First-principles data

BiCuS2 (space group Pnma) | HSE06+D3 | calculated band gap 1.47 eV [measured: band gap = 1.65 eV (approximate value)]
copper hydroxide fluoride (Cu(OH)F) (space group Pna2₁, no. 33) | r²SCAN | formation energy -1.28 eV/atom
Ru2Cu (space group P-3m1) | GGA-PBE | formation energy 0.07 eV/atom
As₂HgLi₄Se₈ (space group P4̄, no. 81) | r²SCAN | volume 24.9 Å³/atom
CsMo3O8 (space group P-3m1) | HSE | calculated least direct gap 2.24 eV | density 3.77 g/cm³
CrF₆Ni (space group I4/m, no. 87) | r²SCAN+U fit to orders | magnon bandwidth by the fit to orders 78 meV | Curie-Weiss temperature by the fit to orders 150 K | spin-wave stiffness by the fit to orders 90 meV Å²
famatinite-type AsCu₃Se₄ | r²SCAN | magnetic moment 0.00 μB/atom
AsBaPt (space group P2₁3, no. 198) | r²SCAN+rVV10 | density 8.88 g/cm³ | energy above competing phases -101 meV/atom | cohesive energy 4.95 eV/atom | states at Fermi level 0.29 per eV per atom
H₂O₅Si₂ (space group Cmc2₁, no. 36) | r²SCAN+rVV10 | formation energy -2.35 eV/atom [measured: H2O5Si2 (phase not stated): formation enthalpy = -499.2 kcal/mol (298 K)]
AsSeU (space group P4/nmm, no. 129) | r²SCAN (remark: metallic, and in good metals electrons carry most of the heat) | Debye mean of the sound speeds 2.58 km/s | highest sound speed in any direction 4.38 km/s | lowest sound speed in any direction 2.12 km/s | acoustic impedance of a polycrystal 37.6 MRayl | least lattice thermal conductivity at 300 K by Cahill's model 0.57 W/(m K)
potassium tetrafluorozincate (K₂ZnF₄) (space group I4/mmm, no. 139) | r²SCAN | magnetic moment 0.00 μB/atom
LiLuPb (space group Pnma, no. 62) | r²SCAN | bulk modulus 54 GPa